Formula & Space group & Method & Calculated electronic band gap [eV] \\
\hline
HgGaAsTe & Cm & r2SCAN+SOC & 0.00 \\